Simulation summary

| Crystal | Space group | System | Method | Remark | Highest Γ-point phonon frequency [1/cm] |
|---|---|---|---|---|---|
| hexagonal GeSb4Te7 | P-3m1 | +0.8% uniaxial strain along [1-100] | rVV10 | without LO-TO splitting | 158 |
| La2YCd | No. 123 | - | HSE06 hybrid DFT | without LO-TO splitting | 150 |